Calculated properties

[r2SCAN+rVV10] CoSi (Pnma), (100) surface, 10.6 Å film: net magnetic moment μ = 0.46 μB/atom
[optB88-vdW] CaIrO3 (R-3), (0001) surface, 4.8 Å film: net magnetic moment μ = 0.19 μB/atom
[hybrid DFT (HSE06)] hexagonal FeCo4Pt (P6/mmm): net magnetic moment μ = 1.88 μB/atom
[DFT (r2SCAN)] BaYb2NiO5 (Immm), (100) surface, 3.7 Å film (remark: doubtful: the cell isn't fully relaxed): net magnetic moment μ = 0.44 μB/atom
[DFT (r2SCAN)] Fe3Ir8, (100) film, about 8 Å thick ({510} on the underlying cubic axes), with Co for the outermost Ir: net magnetic moment μ = 1.12 μB/atom
[DFT (LDA)] tetragonal Mn2Co4ZnIn (P4/mmm): net magnetic moment μ = 0.93 μB/atom
[AM05] tetragonal Co8Si (I4/mmm), (110) slab, 20.8 Å thin film: net magnetic moment μ = 1.28 μB/atom
[DFT (LDA)] rhombohedral YRuCo2Ga4 (R-3m), (10-10) slab, 3.5 Å thin film: net magnetic moment μ = 0.16 μB/atom